We ran r2SCAN+rVV10 on triclinic AsGeS (P-1) and found that its bulk modulus is 24 GPa.
When hexagonal AsN2Ti3 (P63/mmc) is calculated with DFT (r2SCAN), the formation energy from the elements is -1.55 eV atom⁻¹.
When orthorhombic Na2PdP (sodium palladium phosphide) (Cmcm) is calculated with DFT (r2SCAN), the lowest of the three principal plasma energies is 1.26 eV, the plasma frequency anisotropy ω_p,mid/ω_p,max along the principal axes is 0.76, the fraction of incident solar radiation absorbed by a flat surface is 66 %, the light transmittance τ_v of a layer of thickness 10 nm under daylight illumination is 65 %, the LSPR quality factor −ε′/ε″ (λ = 633 nm) is 0.00 and the reflectivity R(λ = 633 nm) is 36 %.
When tetragonal Y-Nb-Pt compound YNbPt6 (P4/mmm) is calculated with DFT (r2SCAN), the computed E_gap is 0.00 eV.
When triclinic AsGePSnZn (P1) is calculated with hybrid DFT (HSE06), the volume per atom is 22.0 A^3/atom.
We ran r2SCAN+DMFT at 600 K with no U on the anions, paramagnetic, from the conductivity under 0.5 eV on cubic GdNi7O12 (gadolinium nickel oxide) (Im-3) and found that its ħω_p (DMFT, σ(ω) integrated from 0 to 0.5 eV) is 3.12 eV.
We ran DFT (r2SCAN) on trigonal AlGeO3 (P-31m) and found that its crystal density is 4.21 g/cm^3, its ΔE vs. competing phases is 19 meV atom⁻¹ and its crystal binding energy relative to isolated atoms is 5.66 eV atom⁻¹.
When hexagonal Hf-Mn compound HfMn2 (P63/mmc) is calculated with Meep, on r2SCAN, the contrast of the reticle's dense line/space pattern is 93.8 % and the mask ΔBF between two pitches is 10.5 nm.
We ran r2SCAN, Reuss's bound at 300 K on orthorhombic BaY2O4 (barium yttrium oxide) (Pnma) and found that its B_R (300 K, r2SCAN) is 118.8 GPa.
We ran DFT (r2SCAN) on orthorhombic GeNTi3 (Cmcm) and found that its volume per atom is 13.4 A^3/atom.
We ran DFT (r2SCAN) on tetragonal GeMn3N (I4/mcm) and found that its crystal density is 6.66 g/cm^3, its ΔE vs. competing phases is 9 meV atom⁻¹, its crystal binding energy relative to isolated atoms is 4.06 eV atom⁻¹ and its DOS(E_F) is 0.39 per eV per atom.
When tetragonal Li2SiSrTe4 (I-42m) is calculated with Boltzmann equation in r2SCAN, the wave-like tunneling fraction of the lattice thermal conductivity at room temperature from the Boltzmann transport equation with r2SCAN is 6.54 %, the lattice thermal conductivity anisotropy ratio κ_max/κ_min at room temperature (BTE, r2SCAN) is 1.31, the lattice thermal conductivity along the least conductive direction at room temperature (BTE, r2SCAN) is 1.08 W/(m K), the r2SCAN BTE mode-averaged phonon linewidth normalized by frequency at room temperature is 2.67 % and the isotropic average of the lattice thermal conductivity at room temperature at the r2SCAN level is 1.3 W/(m K).
We ran hybrid DFT (HSE06) on tetragonal ordered Cu3Ta0.5Nb0.5Te4 (P-4m2) and found that its computed E_gap is 1.56 eV.
When rhombohedral In3Se2Te2 (R-3m) is calculated with r2SCAN+rVV10, from the Fermi surface, the mean free-carrier plasma frequency ω_pl is 3.27 eV.
When a (111) slab of AgBr6Cs2Sb double perovskite (Fm-3m) is calculated with r2SCAN+rVV10, the ionization potential is 5.40 eV.
When orthorhombic CMo2 is calculated with DFT (r2SCAN), the electrical resistivity of a square nanowire 8 nm wide at room temperature (r2SCAN, with any SOC correction) is 40.8 μΩ·cm, the Drude momentum relaxation time of electrons at room temperature in r2SCAN, with any spin-orbit coupling correction included is 6.5 fs, the ρ_ph(77 K) from Ziman's resistivity formula is 4.27 μΩ·cm, the plasma frequency (r2SCAN, with any SOC correction) is 4.67 eV, the (1/ρ)(dρ/dT) of the phonon-limited resistivity at room temperature in r2SCAN with any SOC correction is 0.396 % per K and the resistivity anisotropy ρ_max/ρ_min (r2SCAN, with any spin-orbit correction) is 1.43.
We ran strained cells' levels (r2SCAN, without spin-orbit coupling) on chalcopyrite As2SiZn (I-42d) and found that its deformation potential constant for holes is 1.7 eV.
When tetragonal ordered Mg0.5Hg0.5Te (I-42d) is calculated with hybrid DFT (HSE06), the volume per atom is 34.7 A^3/atom.
When L21 MnPd2Sn is calculated with r2SCAN, for the best-conducting or the mean polarisation (remark: above a zero of ε1 at 2.28 eV that is too damped to count), the energy of the first plasmon for the polarisation of highest conductivity or averaged over polarisations is 12.72 eV.
When the (100) surface of antiperovskite Sr3PbO (Pm-3m) is calculated with DFT (r2SCAN), the surface formation energy is 0.83 J/m^2.
We ran DFT (r2SCAN) on tetragonal Sc2BiO (scandium bismuth oxide) (P4/nmm) and found that its formation energy from the elements is -2.00 eV atom⁻¹.
We ran r2SCAN+rVV10 on the (11-20) surface of Sr3ErRhO6 (R-3c) and found that its surface formation energy is 1.18 J/m^2.
When triclinic Gd3Y13O24 (gadolinium yttrium oxide) (P1) is calculated with r2SCAN, with HSE06's ε∞, the highest phonon frequency at Γ with the non-analytical term correction is 623 cm-1.
We ran G0W0@r2SCAN on LiCrGe2O6 (C2/c) (start: r²SCAN) and found that its r2SCAN+G0W0 band gap is 4.49 eV, its smallest direct QP gap between same-spin bands from single-shot GW on r2SCAN is 4.58 eV, its exchange splitting of the conduction band minimum from G0W0 on top of r2SCAN is 0.19 eV and its energy separation between the spin-up and spin-down valence band maxima in single-shot GW starting from r2SCAN is 1.86 eV.